r2SCAN+rVV10 gives the ligand transfer Cl* + HBr → Br* + HCl, which hands Br to a top Hf atom (originally bonded to 4 O and 3 Cl) on chlorinated monoclinic HfO2(-111) surface at a Cl coverage of 9.2 nm⁻² (1.31 nm² supercell) (remark: this method missed its lab check on barriers; a lower path may exist; includes the strain of a crowded layer) an activation barrier (from the adsorbed state) of 1.51 eV, a transition-state energy (relative to the separated reactants) of 1.29 eV and an overall barrier (largest rise from any state to a later one, desorption included) of 1.51 eV.

r2SCAN predicts that an O atom (bonded to 3 In and 1 Zn; 3.28 Å from the defect) at interstitial H (charge -1; as H on metal; nearest metals In at 1.8 Å, In at 1.9 Å, Zn at 2.9 Å, In at 3.0 Å and In at 3.2 Å) in amorphous InZnO_x (In/Zn = 2/1) (remark: not checked against measurements; a learned potential made the glass; usually not the lowest form at this charge; without the cell's charged background, about 0.2 eV higher per unit of positive charge; with the core hole its sign may differ) has an initial-state O 1s binding-energy shift (relative to its element's mean in the defect-free film) of -0.20 eV and an initial-state O 1s binding-energy shift (relative to the same atom without the defect) of 0.07 eV.

r2SCAN gives an O atom (bonded to 2 In and 2 Zn; 3.14 Å from the defect) at an O vacancy (charge 0; the missing O was bonded to 2 In and 2 Zn; nearest metals Zn at 1.7 Å, In at 1.8 Å, In at 2.1 Å, Zn at 2.3 Å and Zn at 3.0 Å) in amorphous InZnO_x (In/Zn = 1/1) (remark: not checked against measurements; a learned potential made the glass; with the core hole its sign may differ) an initial-state O 1s binding-energy shift (relative to its element's mean in the defect-free film) of -0.05 eV and an initial-state O 1s binding-energy shift (relative to the same atom without the defect) of 0.03 eV.

PBEsol ΔSCF on r2SCAN+rVV10 geometries gives a Mo atom (in a molecule with no bond to the surface; bonded to 4 N) of intact adsorbed Mo(NtBu)2(NMe2)2 on hydroxylated α-Al2O3(0001) slab carrying 15.3 bridging OH groups per square nanometer of surface (areal coverage of 0.73 per square nanometer) (remark: not checked against measurements; less sure for a transition metal in a compound) a core-level Mo 3d5/2 binding-energy shift (relative to Mo bonded to 4 N in gaseous Mo(NtBu)2(NMe2)2) of -0.63 eV.

RPBE gives diffusion of the pair of substitutional Si and a vacancy on Ta sites along the (10-12) twin boundary in WC-type TaN (remark: not checked against measurements; not relaxed in its magnetic state) a segregation energy from the same defect in bulk TaN (negative if bound) of -1.30 eV.

rev-vdW-DF2 gives the elementary step Al(CH2CHCH2)(CH3)2* + * → Al(CH2CHCH2)(CH3)* + CH3* on Al-terminated NiAl(100) (remark: this method missed its lab check) an activation barrier from the adsorbed reactant of 0.31 eV and an energy of the transition state relative to the gas-phase reactant of -2.36 eV.

r2SCAN gives an extra Rh atom in amorphous Ta3N5 (charge +1, mean over cells) (remark: a learned potential made the glass) a Bader charge of Rh (at the transition state of migration) of 0.39 e, a net spin moment (at the transition state of migration) of 0.0 μB, a distance from Rh to its nearest atom (at the transition state of migration) of 1.94 Å and a strain energy of the glass (at the transition state of migration) of 1.88 eV.

RPBE//r2SCAN+rVV10 gives the reaction O-As(NMe2)2* + H2O → O-As(NMe2)(OH)* + HNMe2 (co-reactant's ligand exchange; following O-H* + As(NMe2)3 → O-As(NMe2)2* + HNMe2; the grafted As is bonded to one O of the surface) on α-cristobalite SiO2(101) with 4.9 single silanols per nm² (1.63 nm² cell) (remark: not checked against measurements; includes a rearrangement after desorption) a desorption energy of the gaseous product of -1.29 eV.

DLPNO-CCSD(T)/CBS//B3LYP-D4 plus ωB97M-V/SMD solvation gives the aqueous hydrolysis of the Si-O bond of the silicon cluster model Si(SiH3)3-OH (+3 explicit H2O, pure H2O, associative) (remark: this method missed its lab check; the change with temperature is unreliable) a log10 of the Eyring rate per bond in s⁻¹ (80 °C, in pure water) of -5.7 and a log10 of the Eyring rate per bond in s⁻¹ (160 °C, in pure water) of -4.0.

transition-state theory on RPBE with r2SCAN+rVV10's prefactor gives a single Au adatom at a close-packed step of Ag(100) (remark: the same calculation in r2SCAN+rVV10 missed its lab check on barriers) a rate per path of hopping along the step's foot (25 °C) of 7e+07 s⁻¹, a rate per path of hopping along the step's foot (100 °C) of 5.6e+08 s⁻¹, a rate per path of hopping along the step's foot (250 °C) of 6e+09 s⁻¹ and a rate per path of hopping along the step's foot (400 °C) of 2.2e+10 s⁻¹.

RPBE on r2SCAN geometries gives one impact of a neutral 35 eV Ar atom on clean MgO(100) (θ = 0°, impact point 0.1 Å from the topmost atom, O, trajectory 0.09 Å from top-level O and 0.10 Å from Mg lying 2.1 Å beneath the top, T = 0 K, at the instant of maximum force on the projectile) (remark: not checked against measurements; one trajectory, not a mean) a potential energy (relative to the slab at rest and the projectile far away) of 12.72 eV.

r2SCAN+rVV10//rev-vdW-DF2 predicts that the reaction Cu(CH3CH(CH2)CH3)* → Cu(CH3C(CH2)CH3)* + H* on Al/Cu-terminated θ-CuAl2(101) (remark: the same calculation in rev-vdW-DF2 missed its lab check; a bond is so stretched that an adsorbate may be little more than its pieces) has an activation barrier from the adsorbed reactant of 0.89 eV.

r2SCAN+rVV10 predicts that an α-In2Se3-type monolayer of Ga2Se2Te (Se-Ga-Se-Ga-Te from the bottom) (the polar form is the one with its fourfold metal below, uniform polarization reversal at fixed lattice, starting with the fourfold metal below and sixfold above, s is the path length over all atoms) (remark: not checked against measurements) has a height of the middle anion above the metals' mean at s = 2.52 Å of -0.03 Å, a height of the middle anion above the metals' mean at s = 2.83 Å of -0.10 Å, a height of the middle anion above the metals' mean at s = 3.24 Å of -0.17 Å, a height of the middle anion above the metals' mean at s = 3.64 Å of -0.25 Å, a height of the middle anion above the metals' mean at s = 4 Å of -0.32 Å and a height of the middle anion above the metals' mean at s = 4.35 Å of -0.36 Å.

B3LYP-D4/C-PCM with 12 explicit outer waters predicts that aqueous [Pt(NH2OH)(OH)(H2O)2]⁺ (square planar, singlet, ligand bound by 1 amine N, protonated at O on N; ligand, in any protonation state: hydroxylamine) has a mean bond length from Pt to the ligand's amine N of 2.030 Å, a mean bond length from Pt to hydroxide of 2.015 Å, a mean bond length from Pt to water of 2.076 Å, a number of hydrogen bonds donated to the outer waters of 7 and a number of hydrogen bonds accepted from the outer waters of 3.

harmonic transition-state theory on r2SCAN+rVV10//rev-vdW-DF2 gives the reaction CH4* → CH3* + H* on Si-terminated CoSi2(111) precovered with 5.4 CH3 per nm² (supercell area of 1.12 nm²) (remark: the same calculation in rev-vdW-DF2 missed its lab check on clean surfaces' barriers; the surface itself rearranges; the layer rearranges into a lower form than its reference) a log10 of the backward rate constant in s⁻¹ (300 °C, per site at unit coverages) of -2.7.

LAK on r2SCAN geometries gives an O atom (bonded to 1 Ga and 3 Zn; 2.14 Å from the defect) at interstitial H (charge -1; as a hydroxyl; nearest metals Zn at 2.4 Å, Zn at 2.4 Å, Zn at 2.5 Å, Ga at 2.6 Å and Zn at 2.8 Å) in amorphous GaZnO_x (Ga/Zn = 1/5) (remark: such values missed their lab check; a learned potential made the glass; metals trap two of the electrons, and in HSE06 such forms are almost never as stable as charge +1) a quadrupole coupling C_Q of ¹⁷O of 2.52 MHz.

HSE06 on r2SCAN geometries predicts that an Rh atom dissolved interstitially in amorphous Nb2O5 (charge q = -1, EF − E_VBM = Eg/2, mean of the per-cell minimum-energy sites) (remark: not checked against measurements; a learned potential made the glass; the glass settled further in some cells) has a solution energy (against a free Rh atom) of -1.18 eV.

r2SCAN predicts that hexagonal WC (tungsten monocarbide) (space group P-6m2, hexagonal) (WC-type phase, compressed in the [10-10] direction under uniaxial stress conditions) has a transverse strain (perpendicular to the load and to [-12-10], at 0.8% compressive strain) of 0.1 %, a transverse strain (perpendicular to the load and to [-12-10], at 2% compressive strain) of 0.2 %, a transverse strain (perpendicular to the load and to [-12-10], at 4% compressive strain) of 0.5 %, a transverse strain (perpendicular to the load and to [-12-10], at 6% compressive strain) of 0.6 %, a transverse strain (perpendicular to the load and to [-12-10], at 8% compressive strain) of 0.8 % and a transverse strain (perpendicular to the load and to [-12-10], at 10% compressive strain) of 0.9 %.

harmonic transition-state theory on RPBE//rev-vdW-DF2 predicts that the reaction RhF6* + B* → RhF5* + BF* on Rh(111) precovered with 23.8 B per nm² (supercell area of 1.01 nm²) (remark: the surface itself rearranges; the layer rearranges into a lower form than its reference; an adsorbed state may be short-lived; the layer has a lower arrangement that the search missed; the barrier may be too high, as the path starts above the reactants' lowest state; only an estimate, as no saddle converged; may be too fast, as any rise to the separated fragments isn't counted; further bonds break past the saddle) has a log10 of the forward rate constant in s⁻¹ (200 °C, per site at unit coverages) of -8.9, a log10 of the forward rate constant in s⁻¹ (300 °C, per site at unit coverages) of -5.0 and a log10 of the forward rate constant in s⁻¹ (400 °C, per site at unit coverages) of -2.3.

HSE06+rVV10 on r2SCAN+rVV10 geometries predicts that Ti single atom on pristine 1H-phase MoTe2 monolayer, free-standing (remark: the same calculation in r2SCAN+rVV10 missed its lab check; at its deepest site the atom has taken the place of one Mo, which it pushed off) has a binding energy (at its deepest site, against the free atom, positive if bound) of 4.58 eV.

r2SCAN on HSE06 geometries predicts that Cd on Ga's site next to Mg on Ga's site in wurtzite GaN (space group P63mc) (charge 0, spin 1, about Cs symmetry, nucleus: Cd with 4 N at 2.12 to 2.21 Å, part of the defect, 2.21 Å from the atom with the most spin) has a net spin on the atom (in its Voronoi cell) of 0.072 electrons.

r2SCAN+rVV10 predicts that cluster of 4 Re atoms on Ir(111) (unreacted adsorbed state) (remark: this method missed its lab check) has an energy of the heaped or upright form less the flat-lying form of 1.39 eV.

r2SCAN gives an extra Ti atom in amorphous Ta39Al14N47 (relaxed from the largest voids, mean over sites) (remark: a learned potential made the glass) a Bader charge of Ti (at rest) of 1.57 e, a Bader volume of Ti (at rest) of 9.2 Å³, a magnetic moment of Ti (at rest) of 0 μB and a distance from Ti to its nearest atom (at rest) of 2.03 Å.

r2SCAN predicts that a Ga atom (bonded to 5 O; 3.58 Å from the defect) at an O vacancy (charge +2; the missing O was bonded to 1 In and 3 Ga; nearest metals Ga at 2.2 Å, Ga at 2.3 Å, Ga at 2.3 Å, In at 2.7 Å and Ga at 3.0 Å) in amorphous InGaO_x (In/Ga = 1/1) (remark: such values missed their lab check; a learned potential made the glass) has a quadrupole coupling C_Q of ⁷¹Ga of -13.3 MHz and a field-gradient asymmetry η of 0.70.

r2SCAN ΔSCF on r2SCAN+rVV10 geometries predicts that a C atom (bonded to 3 H and N; one of 8 alike) of intact adsorbed Zr(NMe2)4 on bare (111)-oriented aluminum surface (areal coverage of 0.91 per square nanometer) (remark: its lab check passed, but had no case like this) has a core-level C 1s binding energy (from the Fermi level, calibrated to one measured line) of 285.83 eV.

rev-vdW-DF2//r2SCAN+rVV10 predicts that the reaction Cl* + H* → HCl(g) (recombinative desorption) at the two atoms of one dimer (Si-Cl and Si-H) on 3C-SiC(001) (2×1), H-covered apart from the site (1.52 nm² supercell) (remark: not checked against measurements) has a reaction energy (to the separated products) of 3.63 eV.

r2SCAN gives Cr substituting for Ga at the As core of the Lomer edge dislocation in cubic GaAs (gallium(III) arsenide) (space group F-43m, cubic) (Burgers vector 1/2⟨110⟩, line along ⟨110⟩, glide plane (001), core structure: 5/7 ring, one defect per 16.0 Å of line) (remark: not checked against measurements; the crystal between the cell's cores is strongly sheared) a transition level above the bulk valence band (+1/0, in the bulk) of 0.17 eV and a transition level above the bulk valence band (0/-1, in the bulk) of 0.65 eV.

ωB97M-V//ωB97X-D3(BJ) predicts that gaseous P(OH)(OiPr)2 (name: hydroxydiisopropoxyphosphine) (remark: not checked against measurements) has a vertical ionization energy of 9.11 eV, an adiabatic ionization energy of 7.98 eV, an adiabatic electron affinity (the anion is in loosely held pieces) of 0.03 eV and an anion vertical detachment energy (the anion is in loosely held pieces) of 1.35 eV.

PBEsol ΔSCF on r2SCAN+rVV10 geometries predicts that a C atom (bonded to O and 2 C, and to O of the surface) of intact adsorbed acetylacetone (enol) on hydroxylated wurtzite ZnO(0001), with 5.6 bridging OH per nm² (coverage 0.92 per nm²) (remark: not checked against measurements; the slab has an unscreened polarization field; at best metastable, as a reacted form is lower; a bond of the surface opens) has a core-level C 1s binding-energy shift (relative to C bonded to O and 2 C in gaseous Hacac, 1.31, 1.38 and 1.49 Å from its heavy neighbours) of -1.81 eV.

ωB97M-V/C-PCM//B3LYP-D4 gives the H3PO4-induced splitting of the Si–N bond in a water-solvated silicon nitride cluster (SiF3-N(SiH3)2) (associative pathway, 6 additional explicit waters, etchant concentration 1 mol/L) (remark: this method missed its lab check; the change with temperature is unreliable; ωB97M-V's Si-N barriers are far below those from measured etch rates) a log10 of the Eyring rate per bond in s⁻¹ (80 °C, 1 mol/L of etchant) of 3.7 and a log10 of the Eyring rate per bond in s⁻¹ (160 °C, 1 mol/L of etchant) of 3.4.

LC-ωPBE-D3(BJ)/SMD//B3LYP-D4 gives HO2⁻ oxidation of the Si-Si bond in Si(OH)3-Si(GeH3)3, a cluster model of SiGe, in water (with 3 extra water molecules treated explicitly, 1 mol L⁻¹ etchant, oxidation via a multistep mechanism) (remark: this method missed its lab check) a Gibbs energy barrier at 25 °C (largest rise from the reactants or any minimum reached first) of 70.2 kJ/mol and a log10 of the Eyring rate per bond in s⁻¹ (25 °C, 1 mol/L of etchant) of 0.5.

r2SCAN on PBEsol geometries predicts that random substitution of silicon by chlorine in orthorhombic RhSi (rhodium monosilicide) (space group Pnma, orthorhombic) (concentration 12% on the silicon sublattice, 6.0 per 100 sites overall) (remark: a cell changed shape, which a film might not allow) has a density of states at the Fermi level of 0.29 states/(eV atom).